Computed values

C6H5N3 (Pna21) was studied in HSE06, where its calculated band gap equals 4.38 eV. Within r2SCAN, Cu15Ga4Ge (P4/mmm) is found to have a density of 8.91 g/cm³, an energy above competing phases of 16 meV/atom, a cohesive energy of 3.75 eV/atom and a states at Fermi level of 0.27 per eV per atom. Hf6GaSb2 (P-62m) was studied in r2SCAN, where its energy of formation equals -0.58 eV/atom. Li4Fe3Cr3Nb2O16 (Cm) was studied in r2SCAN+U, where its volume equals 10.3 Å³/atom. Within r2SCAN, Mn2Ir (I4/mmm) is found to have a net moment of 0.00 μB/atom. Within r2SCAN, a (150)-oriented Hf2CuSi4 surface (Cmcm) is found to have a work function of 4.61 eV. Within r2SCAN, SrRh2Si9 (C2/c) is found to have a shear modulus of 70.5 GPa and a Young's modulus of 177 GPa. Within r2SCAN, a (013)-oriented SrPdCu surface (Imma) is found to have a work function of 2.72 eV. The (010) surface of La5As4Se (Immm) was studied in r2SCAN, where its adsorption energy of H by r2SCAN equals 0.42 eV, its adsorption energy of NH2 by r2SCAN equals -0.40 eV and its adsorption energy of H less that of NH2 by r2SCAN equals 0.82 eV. Within r2SCAN, NiGa7Al24N32 (Cm) is found to have a shear modulus of 125 GPa and a Young's modulus of 312 GPa. Within r2SCAN, K2U7O22 (Pbam) is found to have a shear modulus of 30 GPa and a Young's modulus of 80 GPa. Within LDA, a (11-20)-oriented Ir3Si2 surface (P-3m1) is found to have a surface energy of 2.56 J/m2. The (10-11) surface of Pt3Te2 (R32) was studied in the study of adsorption in HSE06 (starting from r2SCAN's structures), where its adsorption energy of H by HSE06 equals -0.12 eV, its adsorption energy of CO by HSE06 equals -1.14 eV and its adsorption energy of H less that of CO by HSE06 equals 1.02 eV. Within r2SCAN, initial state alone, Sc4InN3 (P63/mmc) (element: N) is found to have a mean initial-state estimate of the N 1s binding energy of 396.16 eV and a range of the initial-state estimates of N 1s over the sites of 0.18 eV. Tb2In3Sn3 (Pmmm) was studied in r2SCAN+rVV10, where its bulk modulus equals 66 GPa. a (110)-oriented ordered Ta0.5Nb0.5 surface (Pm-3m) was studied in the study of adsorption in HSE06 (starting from r2SCAN's structures), where its adsorption energy of H by HSE06 equals -1.17 eV, its adsorption energy of CH3 by HSE06 equals -0.28 eV and its adsorption energy of H less that of CH3 by HSE06 equals -0.89 eV.